formula & space group & system & theory & average DOS within approximately ±0.2 eV of the Fermi level [states/eV per atom] & spin polarisation in the vicinity of the Fermi level [%] & largest local spin magnetic moment μ$_{spin}$ [Bohr magnetons] & total energy per atom referenced to zero strain [meV per atom] & mean in-plane stress (negative in compression) [GPa] \\
\hline
Fe$_{3}$GaN & Cmcm, no. 63 & biaxially strained by +1.5% in the (001) plane, cell otherwise fixed & DFT (r2SCAN) & 0.710 & -34.61 & 2.454 & 3.663 & 3.508 \\